First-principles data

rVV10 gives Lu_Ti in 1T-TiSe2 (11.1% Lu) a density of states within about 0.4 eV of the Fermi level of 0.284 states/eV per atom.

OFR2 predicts that a neutral C vacancy (next to 6 Zr) in Zr3NbGa2C2 (space group P3m1) (32-atom cell) has a density of states within about 0.4 eV of the Fermi level of 0.435 states/eV per atom.

r²SCAN gives a neutral Li vacancy in Li2UN2 (space group P-3m1) (30-atom cell) (remark: doubtful: the cell isn't fully relaxed) a density of states within about 0.4 eV of the Fermi level of 0.412 states/eV per atom, a spin polarisation near the Fermi level of 97.78 %, a net spin moment of the cell of 11 μB and a largest spin moment on one atom of 1.857 μB.

vdW-DF2 gives TaMo3S4Te4 (space group Pm) a density of states within about 0.4 eV of the Fermi level of 0.314 states/eV per atom.

GGA-PBEsol gives neutral Vac_Ge in V6AlGe (space group Pm-3) (32-atom cell) a density of states within about 0.4 eV of the Fermi level of 1.425 states/eV per atom, a net spin moment of the cell of 0.000 μB and a largest spin moment on one atom of 0.000 μB.

optB88-vdW predicts that Y5NiPb3 (space group P6_3/mcm) has a density of states within about 0.4 eV of the Fermi level of 0.764 states/eV per atom.

GGA-PBEsol predicts that neutral Ir_Si in TiIrSi (space group Pnma) (24-atom cell) has a density of states within about 0.4 eV of the Fermi level of 0.638 states/eV per atom.

TASK gives neutral O_i in Sc2S (space group P4/nmm) (24-atom cell) a density of states within about 0.4 eV of the Fermi level of 0.644 states/eV per atom.

GAM gives Sn_Al in Hf3Rh2CuGaAl2 (space group Cm) (1 in 6) (remark: doubtful: the average over energy may be far from the value at the Fermi level itself, and can even change the other way) a density of states within about 0.4 eV of the Fermi level of 0.408 states/eV per atom.

GGA-PBEsol gives Sr2PtAuN (space group P4/mmm) a density of states within about 0.4 eV of the Fermi level of 0.427 states/eV per atom.

PBEsol+SOC predicts that Fe2NiAl3 (space group P4/mmm) has a density of states within about 0.4 eV of the Fermi level of 0.803 states/eV per atom, a largest spin moment on one atom of 0.470 μB and a largest orbital moment on one atom, in size of 0.030 μB.

LDA gives YAl6 (space group P4/nbm) a density of states within about 0.4 eV of the Fermi level of 0.292 states/eV per atom.